Calculated properties

the reaction CHOH* → COH* + H* on Si-terminated tetragonal WSi2(112) by harmonic transition-state theory on r²SCAN+rVV10//rev-vdW-DF2 (remark: the same calculation in rev-vdW-DF2 missed its lab check on barriers; the surface itself rearranges) -> log10 of the forward rate constant in s⁻¹ at 200 °C 1.3, log10 of the forward rate constant in s⁻¹ at 300 °C 3.4, log10 of the forward rate constant in s⁻¹ at 400 °C 4.9
CH₂OH(ads) → HCHO(ads) + H(ads) on Al-terminated θ-phase CuAl₂(001) by harmonic transition-state theory on optB88-vdW//rev-vdW-DF2 (remark: the same calculation in rev-vdW-DF2 missed its lab check on barriers) -> log10 of the forward rate constant in s⁻¹ at 200 °C 9.8, log10 of the forward rate constant in s⁻¹ at 300 °C 10.3, log10 of the forward rate constant in s⁻¹ at 400 °C 10.6, 300 °C reverse rate constant per site at unit coverages, log10(k/s⁻¹) -0.7
Ir(C₂H₄)F₅* fragmentation step giving IrF₅* + C₂H₄* on an IrAl(110) slab with an Al/Ir mixed termination by harmonic transition-state theory on RPBE//rev-vdW-DF2 (remark: only an estimate, as no saddle converged) -> log10 of the forward rate constant in s⁻¹ at 200 °C 11.0, log10 of the forward rate constant in s⁻¹ at 300 °C 11.6, log10 of the forward rate constant in s⁻¹ at 400 °C 12.1, 300 °C reverse rate constant per site at unit coverages, log10(k/s⁻¹) 3.1
IrO(Me-amd)* → Ir(Me-amd)* + O* on Ir(111), Me-amd: N,N'-dimethylacetamidinate by harmonic transition-state theory on optB88-vdW//rev-vdW-DF2 (remark: the same calculation in rev-vdW-DF2 missed its lab check on barriers; the barrier may be far too high, as the path may not begin at the reactant's lowest pose) -> log10 of the forward rate constant in s⁻¹ at 200 °C 3.7, log10 of the forward rate constant in s⁻¹ at 300 °C 5.6, log10 of the forward rate constant in s⁻¹ at 400 °C 6.9, 300 °C reverse rate constant per site at unit coverages, log10(k/s⁻¹) 6.3
*SiHCl₃ → *SiCl₃ + *H over Mo(111) by harmonic transition-state theory on r²SCAN+rVV10//rev-vdW-DF2 (remark: the same calculation in rev-vdW-DF2 missed its lab check on barriers; it probably has a faster way to split; the saddle is mainly another motion than the bond's breaking; further bonds break past the saddle) -> log10 of the forward rate constant in s⁻¹ at 200 °C 12.4, log10 of the forward rate constant in s⁻¹ at 300 °C 12.5, log10 of the forward rate constant in s⁻¹ at 400 °C 12.5, 300 °C reverse rate constant per site at unit coverages, log10(k/s⁻¹) -10.7, log₁₀ of the surface reaction probability per collision from the gas phase at 300 °C 0.0
reaction Ni(Cp)* + O* → Ni(cyclo[CCHCHCHCH])* + OH* on Ni(111) by harmonic transition-state theory on rev-vdW-DF2 (remark: this method missed its lab check on barriers) -> log10 of the forward rate coefficient in s⁻¹ per surface site at 200 °C, for unit coverages of the reactants -1.4, log10 of the forward rate coefficient in s⁻¹ per surface site at 300 °C, for unit coverages of the reactants 1.0, log10 of the forward rate coefficient in s⁻¹ per surface site at 400 °C, for unit coverages of the reactants 2.7, 300 °C reverse rate constant per site at unit coverages, log10(k/s⁻¹) 3.1
elementary step Si₃H₈(ads) + Br(ads) → SiH₃SiH₂SiH₂(ads) + HBr(ads) on the Si-terminated (101̄2) surface of TaSi₂ by harmonic transition-state theory on RPBE//rev-vdW-DF2 -> log10 of the forward rate coefficient in s⁻¹ per surface site at 200 °C, for unit coverages of the reactants -0.7, log10 of the forward rate coefficient in s⁻¹ per surface site at 300 °C, for unit coverages of the reactants 1.9, log10 of the forward rate coefficient in s⁻¹ per surface site at 400 °C, for unit coverages of the reactants 3.8, 300 °C reverse rate constant per site at unit coverages, log10(k/s⁻¹) 6.6
*CH₂C(CH)O → *CH₂C(C)O + *H over Ru(101̄1) by harmonic transition-state theory on optB88-vdW//rev-vdW-DF2 (remark: the same calculation in rev-vdW-DF2 missed its lab check on barriers) -> log10 of the forward rate constant in s⁻¹ at 200 °C 9.0, log10 of the forward rate constant in s⁻¹ at 300 °C 9.8, log10 of the forward rate constant in s⁻¹ at 400 °C 10.4, 300 °C reverse rate constant per site at unit coverages, log10(k/s⁻¹) 5.8
surface reaction CN(a) → C(a) + N(a) on the Cu(111) facet by harmonic transition-state theory on RPBE//rev-vdW-DF2 (remark: the surface itself rearranges) -> log10 of the forward rate constant in s⁻¹ at 200 °C -34.4, log10 of the forward rate constant in s⁻¹ at 300 °C -26.4, log10 of the forward rate constant in s⁻¹ at 400 °C -20.8
surface reaction AlBr(ads) + H(ads) → Al(ads) + HBr(ads) on W(110) by harmonic transition-state theory on rev-vdW-DF2 (remark: this method missed its lab check on barriers; probably too high; no saddle, and the path may rise further) -> log10 of the forward rate coefficient in s⁻¹ per surface site at 200 °C, for unit coverages of the reactants -9.3, log10 of the forward rate coefficient in s⁻¹ per surface site at 300 °C, for unit coverages of the reactants -5.1, log10 of the forward rate coefficient in s⁻¹ per surface site at 400 °C, for unit coverages of the reactants -2.2, 300 °C reverse rate constant per site at unit coverages, log10(k/s⁻¹) 13.0
reaction Ti(C₂H₅)F₃* → TiF₃* + C₂H₅* on Al-terminated γ-TiAl(110) by harmonic transition-state theory on rev-vdW-DF2 (remark: this method missed its lab check on barriers) -> log10 of the forward rate constant in s⁻¹ at 200 °C 3.7, log10 of the forward rate constant in s⁻¹ at 300 °C 5.5, log10 of the forward rate constant in s⁻¹ at 400 °C 6.8, 300 °C reverse rate constant per site at unit coverages, log10(k/s⁻¹) 9.8
decomposition of adsorbed SiH₂OC(CF₃)(CHC(CF₃)(O)) to adsorbed hfac and SiH₂ on Rh(211), hfac: hexafluoroacetylacetonate by harmonic transition-state theory on optB88-vdW//rev-vdW-DF2 (remark: the same calculation in rev-vdW-DF2 missed its lab check on barriers; further bonds break past the saddle) -> log10 of the forward rate constant in s⁻¹ at 200 °C 11.3, log10 of the forward rate constant in s⁻¹ at 300 °C 11.5, log10 of the forward rate constant in s⁻¹ at 400 °C 11.7, 300 °C reverse rate constant per site at unit coverages, log10(k/s⁻¹) 7.4
dissociation step c-CH(SiI)CHCHCHCH(ad) → c-C5H5(ad) + SiI(ad) on the Si-terminated (011) facet of PtSi (axis convention b < a < c) by harmonic transition-state theory on RPBE//rev-vdW-DF2 -> log10 of the forward rate constant in s⁻¹ at 200 °C 7.6, log10 of the forward rate constant in s⁻¹ at 300 °C 8.7, log10 of the forward rate constant in s⁻¹ at 400 °C 9.5, 300 °C reverse rate constant per site at unit coverages, log10(k/s⁻¹) 9.9
CCHCHCCHC* → CCHCHC* + CHC* on the Si-terminated C49-TiSi₂(021) surface (a < c < b) by harmonic transition-state theory on r²SCAN+rVV10//rev-vdW-DF2 (remark: the same calculation in rev-vdW-DF2 missed its lab check on barriers) -> log10 of the forward rate constant in s⁻¹ at 200 °C -1.5, log10 of the forward rate constant in s⁻¹ at 300 °C 1.0, log10 of the forward rate constant in s⁻¹ at 400 °C 2.7, 300 °C reverse rate constant per site at unit coverages, log10(k/s⁻¹) 3.5
the reaction Ti(NH)I4* → Ti(HI)NI3* on N/Ti-terminated TiN(100) by harmonic transition-state theory on optB88-vdW//rev-vdW-DF2 (remark: the same calculation in rev-vdW-DF2 missed its lab check on barriers; a much lower path may exist; only an estimate, as no saddle converged) -> log10 of the forward rate constant in s⁻¹ at 200 °C -30.6, log10 of the forward rate constant in s⁻¹ at 300 °C -22.9, log10 of the forward rate constant in s⁻¹ at 400 °C -17.5, base-10 logarithm of the reverse reaction rate constant in s⁻¹ at 300 °C -13.3
the reaction CH3CH2CH* → CH3CH2C* + H* on Sc/Si-terminated ScSi(010) (axes c < a < b) by harmonic transition-state theory on optB88-vdW//rev-vdW-DF2 (remark: the same calculation in rev-vdW-DF2 missed its lab check on barriers; the program warned about an electronic state) -> log10 of the forward rate constant in s⁻¹ at 200 °C 5.3, log10 of the forward rate constant in s⁻¹ at 300 °C 6.7, log10 of the forward rate constant in s⁻¹ at 400 °C 7.7, 300 °C reverse rate constant per site at unit coverages, log10(k/s⁻¹) 4.0
SiHI₂(ads) → SiHI(ads) + I(ads) on Si-terminated NiSi₂(111) by harmonic transition-state theory on rev-vdW-DF2 (remark: this method missed its lab check on barriers) -> log10 of the forward rate constant in s⁻¹ at 200 °C 7.1, log10 of the forward rate constant in s⁻¹ at 300 °C 8.0, log10 of the forward rate constant in s⁻¹ at 400 °C 8.7, 300 °C reverse rate constant per site at unit coverages, log10(k/s⁻¹) 7.0
dissociation of adsorbed CO₂ into adsorbed CO and O on Mo/N-terminated β-Mo₂N(001) by harmonic transition-state theory on rev-vdW-DF2 (remark: this method missed its lab check on barriers; the barrier may be too low, as DFT didn't follow the whole path) -> log10 of the forward rate constant in s⁻¹ at 200 °C 7.2, log10 of the forward rate constant in s⁻¹ at 300 °C 8.2, log10 of the forward rate constant in s⁻¹ at 400 °C 8.9, 300 °C reverse rate constant per site at unit coverages, log10(k/s⁻¹) 5.0, log₁₀ of the surface reaction probability per collision from the gas phase at 300 °C 0.0
reaction Sc(acac)* + H* → Sc* + Hacac* on Al/Sc-terminated Al3Sc(111), Hacac: acetylacetone (enol), acac: acetylacetonate by harmonic transition-state theory on optB88-vdW//rev-vdW-DF2 (remark: the same calculation in rev-vdW-DF2 missed its lab check on barriers; the saddle is only one stage's, and another may be higher; the barrier may be too low, as DFT didn't follow the whole path; DFT didn't follow the whole path) -> log10 of the forward rate coefficient in s⁻¹ per surface site at 200 °C, for unit coverages of the reactants -26.5, log10 of the forward rate coefficient in s⁻¹ per surface site at 300 °C, for unit coverages of the reactants -19.5, log10 of the forward rate coefficient in s⁻¹ per surface site at 400 °C, for unit coverages of the reactants -14.6, 300 °C reverse rate constant per site at unit coverages, log10(k/s⁻¹) 4.2
dissociation of adsorbed Al(CH₃)₂ClF into adsorbed Al(CH₃)₂Cl and F on the Al/Rh-terminated RhAl(110) surface by harmonic transition-state theory on rev-vdW-DF2 (remark: this method missed its lab check on barriers; only an estimate, as no saddle converged) -> log10 of the forward rate constant in s⁻¹ at 200 °C 2.2, log10 of the forward rate constant in s⁻¹ at 300 °C 3.9, log10 of the forward rate constant in s⁻¹ at 400 °C 5.1, 300 °C reverse rate constant per site at unit coverages, log10(k/s⁻¹) 7.3
TiI_ads + H_ads -> Ti_ads + HI_ads on Al₃Ti(110) (Al-terminated) by harmonic transition-state theory on RPBE//rev-vdW-DF2 (remark: a lower minimum lies just before the saddle) -> log10 of the forward rate coefficient in s⁻¹ per surface site at 200 °C, for unit coverages of the reactants -9.0, log10 of the forward rate coefficient in s⁻¹ per surface site at 300 °C, for unit coverages of the reactants -5.1, log10 of the forward rate coefficient in s⁻¹ per surface site at 400 °C, for unit coverages of the reactants -2.3
the reaction cyclo[C(CCH3)CCHCHCH]* → cyclo[C(CCH2)CCHCHCH]* + H* on Ni/Si-terminated NiSi(111) by harmonic transition-state theory on RPBE//rev-vdW-DF2 -> log10 of the forward rate constant in s⁻¹ at 200 °C 0.3, log10 of the forward rate constant in s⁻¹ at 300 °C 2.3, log10 of the forward rate constant in s⁻¹ at 400 °C 3.7, 300 °C reverse rate constant per site at unit coverages, log10(k/s⁻¹) 3.7
surface reaction CH₂NH₂* → CH₂NH* + H* on the Ni-terminated δ-Ni₂Si(100) surface (axes b < a < c) by harmonic transition-state theory on rev-vdW-DF2 (remark: this method missed its lab check on barriers) -> log10 of the forward rate constant in s⁻¹ at 200 °C 4.1, log10 of the forward rate constant in s⁻¹ at 300 °C 5.8, log10 of the forward rate constant in s⁻¹ at 400 °C 7.1, 300 °C reverse rate constant per site at unit coverages, log10(k/s⁻¹) 5.8
reaction TiBr4* + SiH3* → TiBr3* + SiH3Br* on Si-terminated TiSi(210) (axes b < c < a) by harmonic transition-state theory on optB88-vdW//rev-vdW-DF2 (remark: the same calculation in rev-vdW-DF2 missed its lab check on barriers; a lower minimum lies just before the saddle) -> log10 of the forward rate coefficient in s⁻¹ per surface site at 200 °C, for unit coverages of the reactants 5.3, log10 of the forward rate coefficient in s⁻¹ per surface site at 300 °C, for unit coverages of the reactants 6.6, log10 of the forward rate coefficient in s⁻¹ per surface site at 400 °C, for unit coverages of the reactants 7.6